First-principles data

crystal & symmetry & case & functional & remark & result \\
\hline
L12 Pt3Ag & #221 & uniaxial strain ∥ [001]: +1.6% & r²SCAN & - & computed band gap 0.00 eV \\
scandium aluminum nitride ScAl5N6 & #115 & +1.6% (110) biaxial strain & evGW@r2SCAN & - & computed smallest direct gap 4.597 eV \\
vanadium tungsten nitride VW2N3 & #8 & - & r2SCAN+D3(BJ) & - & formation energy per atom -0.69 eV atom⁻¹ \\
gold aluminum sulfide AuAlS2 & #122 & - & PET-OMat-S+D3(BJ) (machine-learned potential) & without LO-TO splitting & maximum zone-center phonon frequency (no LO-TO splitting) 453 cm⁻¹ \\
Co2HfSi2 & I4/mmm & -2% biaxial strain in the (110) plane & PBEsol & - & volume per atom 12.6 A^3/atom \\
CaPb2WO6 & C2/m & - & OFR2 & doubtful: the cell and its end members may not have kept one structure & mixing enthalpy with respect to C2/m Ca3WO6 and C2/m Pb3WO6 -44.55 meV per atom \\
cobalt tin iodide CoSn2I6 & #12 & - & r²SCAN & doubtful & electron band mass 4.21 m₀ \\
Ga3AlN3As & #6 & -2.4% (001) biaxial strain & vdW-DF-cx & - & DOS near E_F (about ±0.2 eV) 0.068 states/eV per atom \\
SnGeO4 & #119 & -2.4% (001) biaxial strain & optB86b-vdW & - & strain energy 11.40 meV per atom; avg. in-plane stress (+ = tension) -6.019 GPa \\
Ba4Te3Se & #221 & - & GW (G0W0@HSE06) & - & computed smallest direct gap 3.038 eV \\
lanthanum zinc oxide La2ZnO4 & #139 & - & PET-OMat-S (machine-learned potential) & - & Hill-averaged shear modulus G_H 49.48 GPa; aggregate Young's modulus Y (VRH) 130.8 GPa; single-crystal elastic constant C11 200.8 GPa; single-crystal elastic constant C12 147.9 GPa; single-crystal elastic constant C13 56.43 GPa; single-crystal elastic constant C33 192.6 GPa \\
InGaNSb & #6 & in the InGaNAs lattice & HSE06 & - & computed band gap 0.00 eV \\
MnSF & P3m1 & - & r²SCAN & not the ground state & DOS near E_F (about ±0.2 eV) 0.390 states/eV per atom; average electron speed at the Fermi level 2.498 10⁵ m/s; spin polarization ratio near the Fermi energy 100 %; maximum spin magnetic moment on a single atom 3.952 μ_B \\
IrPdCuGa intermetallic & #216 & +2% (001) biaxial strain & SOGGA & - & computed band gap 0.00 eV \\
Ta2W5 intermetallic & #166 & - & LDA & - & volume per atom 15.9 A^3/atom \\
Mg3ZnO4 & P-6m2 & - & HSE06 & - & formation energy per atom -2.47 eV atom⁻¹ \\
RuCu intermetallic & #99 & - & PET-OMat-S (machine-learned potential) & - & single-crystal elastic constant C44 125.0 GPa; Poisson's ratio (Hill) 0.305; polycrystalline longitudinal sound velocity 5.386 km s⁻¹; transverse sound velocity v_t of the polycrystalline aggregate 2.850 km s⁻¹; Debye temperature from elastic constants 403.1 K \\
Y2RhAuAl4 intermetallic & #38 & - & PET-OMAD-S (machine-learned potential) & - & softest optical mode frequency at q = 0 (negative if unstable) 98.55 cm⁻¹ \\
Tl2SnSTe2 & #156 & - & PET-OMAD-S (machine-learned potential) & - & Hill-averaged shear modulus G_H 12.42 GPa; aggregate Young's modulus Y (VRH) 33.99 GPa; single-crystal elastic constant C11 57.75 GPa; single-crystal elastic constant C12 37.62 GPa; single-crystal elastic constant C13 34.30 GPa; single-crystal elastic constant C33 59.98 GPa \\
Cd3S2Se & P63mc & - & r²SCAN & - & density 5.013 g/cm3; ⟨d_NN⟩ 2.564 Å; cell parameter a 4.221 Å; cell length c 20.62 Å; average distance from the Cd site to its 4 nearest neighbors 2.584 Å \\
Ga3AlPN3 & #6 & uniaxial strain ∥ [100]: +1.6% & SevenNet-0 (machine-learned potential) & without LO-TO splitting & maximum zone-center phonon frequency (no LO-TO splitting) 507 cm⁻¹ \\
KIF2 & #194 & -1.5% (10-10) biaxial strain & WC & - & strain energy 1.138 meV per atom; avg. in-plane stress (+ = tension) -0.483 GPa \\
LuOH & R-3m & - & r²SCAN & without LO-TO splitting & maximum zone-center phonon frequency (no LO-TO splitting) 1202 cm⁻¹ \\
Na2HfSeO6 & R-3 & - & HSE06 & - & softest optical mode frequency at q = 0 (negative if unstable) 73.63 cm⁻¹ \\